Simulation summary

DFT-PBEsol gives the (11-20) surface of YCuP in P-6m2 (5.8 Å film) an electron work function of 3.80 eV. vdW-DF-C09 gives the (10-10) facet of CaPd2Sn in P63/mmc, no. 194 (3.9 Å thick film) an electron work function of 3.08 eV. DFT-r2SCAN predicts that the (010) facet of SrCaAg3 in Cmcm, no. 63 (13.9 Å thick film) has an electron work function of 2.87 eV. DFT-HSE06 predicts that the (100) facet of LaZn2GaGe in Imm2, no. 44 (8.5 Å thick film) has an electron work function of 3.97 eV. DFT-r2SCAN predicts that a (001) thin film of YMnGe (with a thickness of about 14 Å, orientation given in the ordered crystal's own axes) (remark: doubtful) has an electron work function of 2.73 eV. DFT-r2SCAN predicts that the (100) surface of SrPdAgAs2 in P4/nmm (4.4 Å film) has an electron work function of 3.82 eV. DFT (LDA) predicts that the (100) surface of Sc5Co2In4 in Pbam (11.2 Å film) has an electron work function of 3.82 eV. DFT (LDA) predicts that the (110) facet of Sc3Pd2 in P4/mmm, no. 123 (9.2 Å thick film) has an electron work function of 3.07 eV. DFT-PBEsol predicts that the (001) facet of Ag8Zn2Ga in C2/m, no. 12 (12.2 Å thick film) has an electron work function of 4.26 eV. DFT-r2SCAN gives the (100) facet of Ti8Zn in I4/mmm, no. 139 (8.6 Å thick film) an electron work function of 3.39 eV. DFT-HSE06 gives the (100) facet of AuZn5 in P21/m, no. 11 (7.7 Å thick film) an electron work function of 4.25 eV. sX-LDA gives the (11-20) surface of La4AuAg2Ga in R-3m (7.9 Å film) an electron work function of 3.28 eV.